With DFT (r2SCAN), we obtain for monoclinic stannous fluoride (SnF2) [C2/c] a formation enthalpy of -2.42 eV atom⁻¹. As measured, SnF2 (monoclinic, C2/c) has a formation enthalpy of -649 kJ/mol.
Calculations on orthorhombic Nb5B3C [Cmcm] with DFT (r2SCAN) yield a mean atomic volume of 12.3 A^3/atom.
With r2SCAN+D4, we obtain for trigonal HfNbHS4 [P3m1] a magnetic moment per atom of 0.00 μB/atom.
Calculations on rhombohedral NaTlSe2 [R-3m] with DFT (r2SCAN) yield a magnetic moment per atom of 0.00 μB/atom.
Calculations on monoclinic ScTaS4 [P2] with r2SCAN+rVV10 yield a ρ_calc of 4.60 g/cm^3, an energy relative to competing phases of 15 meV atom⁻¹ and an E_coh of 5.67 eV atom⁻¹.
With r2SCAN+rVV10, we obtain for cubic RaPbO3 [Pm-3m] a magnetic moment per atom of 0.00 μB/atom.
With hybrid DFT (HSE06), we obtain for Hg2TaOF4 [P-1] a calculated bandgap energy of 1.61 eV.
Calculations on cubic NaBaCoH6 [F-43m] with DFT (r2SCAN) yield a maximum electromechanical coupling coefficient k_t² of 7.0 %, a maximum longitudinal piezoelectric coefficient d_33 of 21.6 pC/N, a highest longitudinal piezoelectric stress constant of 0.58 C m⁻², a maximum effective transverse piezoelectric coefficient e31,f of 0.70 C m⁻², a maximum longitudinal piezoelectric voltage coefficient of 214.0 mV m/N and a maximum energy harvesting figure of merit e31,f²/ε of 5.4 GPa.
With DFT (r2SCAN), we obtain for BaTl2Pb2 [I4/mmm] a magnetic moment per atom of 0.00 μB/atom.
With DFT (r2SCAN), we obtain for tetragonal Na2FeAgAs2 [P-4m2] a ρ_calc of 4.87 g/cm^3, an energy relative to competing phases of 46 meV atom⁻¹ and an E_coh of 2.90 eV atom⁻¹.
Calculations on rhombohedral InSnBr3 [R3c] with r2SCAN+rVV10 yield a ρ_calc of 4.65 g/cm^3, an energy relative to competing phases of 48 meV atom⁻¹ and an E_coh of 2.87 eV atom⁻¹.
Calculations on rhombohedral SnGeTe2 [R3m] (temperature: 600, bands: hse06, carriers: holes, doping: 19) with AMSET without the carriers' screening of phonons (r2SCAN's bands fitted to HSE06's, without spin-orbit coupling) yield a POP share of the total hole scattering rate at 600 K (pure crystal) of 74 %, a 1/τ_POP (holes, pure crystal, 600 K) of 44.8 per ps, an AMSET electrical conductivity at 600 K for a hole concentration of 10¹⁹ cm⁻³ of 210 S/cm and an AMSET-predicted Seebeck coefficient α at n_h = 10¹⁹ cm⁻³ and T = 600 K of 322 μV/K.
With DFT (r2SCAN), we obtain for tetragonal FeIr3 [I4/mmm] a ρ_calc of 19.05 g/cm^3, an energy relative to competing phases of 16 meV atom⁻¹, an E_coh of 6.61 eV atom⁻¹ and a total density of states (TDOS) at E_F of 0.62 per eV per atom. Experiment gives FeIr3 (chengdeite, Pm-3m) a density of 19.3 g/cm³ (X-ray density).
Calculations on tI32-BaGe3 with r2SCAN, for the best-conducting or the mean polarisation yield an energy of the lowest-lying plasmon mode for the most conducting or the mean polarization of 12.55 eV.
Calculations on SbSCl [P4/nmm] with hybrid DFT (HSE06) yield a calculated bandgap energy of 0.24 eV.
Calculations on tetragonal Li2CuVS4 [P-42m] with hybrid DFT (HSE06) yield a calculated bandgap energy of 2.35 eV.
Calculations on rhombohedral Bi3InS6 [R3m] with r2SCAN+rVV10 yield a DOS effective mass of electrons m_de of 0.43 m₀, an effective electron mass m_n* in the direction of lowest mass of 0.18 m₀, a maximum directional electron effective mass of 13.23 m₀, a splitting between the lowest and next conduction bands at the conduction band minimum of 0.24 eV, a density of states effective mass of holes m_dh of 1.05 m₀ and a hole effective mass in the lightest direction of 0.96 m₀.
With DFT (r2SCAN), we obtain for arsenopyrite-type RuSbS a ρ_calc of 7.63 g/cm^3, an energy relative to competing phases of -40 meV atom⁻¹ and an E_coh of 4.47 eV atom⁻¹. Measurements on RuSbS (P21/c) find a density of 7.76 g/cm³ (arsenopyrite type, 298 K, X-ray density).
Calculations on orthorhombic In2GeI4 [Pbam] with hybrid DFT (HSE06) yield a calculated minimum direct band gap of 2.44 eV.
With r2SCAN+rVV10, we obtain for rock-salt ZrB [Fm-3m] a calculated bandgap energy of 0.00 eV. Experimentally, ZrB (Fm-3m) has a band gap of 0 eV (cubic, a metal, no gap).
Calculations on orthorhombic CsSrPSe2S2 [Pnma] with r2SCAN+rVV10 yield a formation enthalpy of -1.30 eV atom⁻¹.
With DFT (r2SCAN), we obtain for cubic La3Zn [Pm-3m] a formation enthalpy of -0.08 eV atom⁻¹.
With r2SCAN+D4, we obtain for monoclinic metaarsenous acid (HAsO2) [P2_1] a ρ_calc of 3.25 g/cm^3.
With r2SCAN, static, by perturbation theory, we obtain for tetragonal Cs2AsF5 [I4mm] a largest zero-frequency second-harmonic coefficient d for co-polarized fields of 1.02 pm/V and a powder average of the second-order non-linear coefficient d at zero frequency of 0.45 pm/V.
Calculations on orthorhombic tellurium dioxide (TeO2) [P2_12_12_1] with r2SCAN+rVV10 yield a magnetic moment per atom of 0.00 μB/atom.
With DFT (r2SCAN), we obtain for Fe3RuN [Pm-3m] a ρ_calc of 8.20 g/cm^3, an energy relative to competing phases of 115 meV atom⁻¹, an E_coh of 4.97 eV atom⁻¹ and a total density of states (TDOS) at E_F of 0.69 per eV per atom.
With DFT (r2SCAN), we obtain for tetragonal Y3Pd2Pt4In3 [I4/mmm] a mean atomic volume of 19.3 A^3/atom.
Calculations on LiHg2GaS4 [I-42m] with DFT (r2SCAN) yield a CBM effective mass of 0.19 m₀.
Calculations on hexagonal HfBe2 [P6_3/mmc] with DFT (r2SCAN) yield a formation enthalpy of -0.20 eV atom⁻¹.
Calculations on C2ON2 [Cmcm] with the Bethe-Salpeter equation (on r2SCAN's bands) yield a BSE binding energy of the lowest singlet exciton of 1.244 eV, an E(first bright exciton) − E(S_1) of 0.000 meV, a first bright exciton's total oscillator strength of 7.53 per nm³, a lowest bright exciton oscillator strength for optimally polarised light of 22.6 per nm³ and an exciton singlet–triplet splitting of 731.5 meV.
Calculations on Nb3Au2 [I4/mmm] with DFT (r2SCAN) yield a r2SCAN plasma frequency of 4.29 eV, a r2SCAN resistivity of a square wire of width 8 nm at room temperature of 38.0 μΩ cm, a ρ_ph(77 K) from Ziman's formula with r2SCAN of 4.44 μΩ cm, a temperature coefficient of resistivity (TCR) due to electron-phonon scattering at room temperature, calculated with r2SCAN of 0.36 % per K, a Drude momentum relaxation time at room temperature calculated with r²SCAN of 9.3 fs and a resistivity anisotropy ρ_max/ρ_min of 1.47.
Calculations on trigonal ScZrPt2 [P-3m1] (wavelength: 633, thickness: 10) with PBEsol, for the best-conducting or the mean polarisation (remark: above a zero of ε1 at 2.63 eV that is too damped to count) yield an energy of the lowest-lying plasmon mode for the most conducting or the mean polarization of 12.52 eV.